With r2SCAN+rVV10, we obtain for a C atom occupying a N lattice site (site 1 of 2) in beta-Si3N4 (1 out of 24) a net spin magnetization integrated over the cell of 1 Bohr magnetons and a largest atomic spin magnetic moment of 0.387 Bohr magnetons.
Calculations on a Mn atom occupying a Ti lattice site in titanium platinum silicide (TiPtSi) in No. 216 (with 25% manganese) with DFT-PBE yield a net spin magnetization integrated over the cell of 3 Bohr magnetons and a largest atomic spin magnetic moment of 3.493 Bohr magnetons.
With DFT (LDA), we obtain for a neutral Si vacancy in B20 CoSi (32 atoms per supercell) a net spin magnetization integrated over the cell of 1.967 Bohr magnetons and a largest atomic spin magnetic moment of 0.166 Bohr magnetons.
With hybrid DFT (HSE06), we obtain for a Zr atom occupying a Ti lattice site (site 2 of 2) in titanium cobalt indium nitride (Ti5CoIn2N2) in No. 139 (with 20% zirconium) (remark: not the ground state) a net spin magnetization integrated over the cell of 3.658 Bohr magnetons and a largest atomic spin magnetic moment of 1.557 Bohr magnetons.
Calculations on a N atom occupying an O lattice site (site 2 of 3) in magnesium zinc oxide (MgZn2O3) in No. 36 (with 8.33% nitrogen) with DFT-PBE yield a net spin magnetization integrated over the cell of 1 Bohr magnetons and a largest atomic spin magnetic moment of 0.440 Bohr magnetons.
With DFT-PBE, we obtain for a neutral Cd vacancy (3-fold site) in BaCd2CSe in P3m1 (under -1% of biaxial strain in the (0001) plane (on the ordered crystal's own axes), 30-atom cell) (remark: doubtful: the moment doesn't fit the electron count, so bands are partly filled on this k-mesh) a net spin magnetization integrated over the cell of 1.556 Bohr magnetons and a largest atomic spin magnetic moment of 0.213 Bohr magnetons.
With DFT-PBEsol, we obtain for a Mg atom occupying a Cu lattice site in delafossite LaCuO2 (1 out of 8) a net spin magnetization integrated over the cell of 1 Bohr magnetons and a largest atomic spin magnetic moment of 0.051 Bohr magnetons.
Calculations on a neutral Ga vacancy in gallium niobium carbide (GaNbC2) in No. 186 (32 atoms per supercell) with PBE+rVV10L yield a net spin magnetization integrated over the cell of 1.05 Bohr magnetons and a largest atomic spin magnetic moment of 0.122 Bohr magnetons.